First-principles data

Crystal & Symmetry & Case & Theory & Result \\
\hline
Ti2Fe3Si & P63/mmc & - & r2SCAN & shear modulus μ 112 GPa; modulus of elasticity in tension 274 GPa \\
ZnSiO3 (zinc metasilicate) & R-3, no. 148 & - & r2SCAN & shear modulus μ 24 GPa; modulus of elasticity in tension 59 GPa \\
Li2Mn3GeO6 & P31m, no. 157 & - & r2SCAN+U & bulk modulus K 86 GPa \\
TiTaS6 & P-1 & - & r2SCAN & shear modulus μ 21 GPa; modulus of elasticity in tension 52 GPa \\
Nd2Tb4O8(O2) & C2/m, no. 12 & - & r2SCAN & ΔHf -3.48 eV/atom \\
NaV(SO4)F2 & Pccn, no. 56 & element: Na & PBEsol+U+V (each end's U and V by linear response) & PBEsol+U+V mean deinsertion voltage from the starting composition to the Na-free host 5.22 V \\
SrSnGeO5 & Pbam & - & r2SCAN & ΔHf -2.24 eV/atom \\
elpasolite Cs2NaMoCl6 & - & - & r2SCAN+U+rVV10 & mean atomic volume 27.9 Å3/atom \\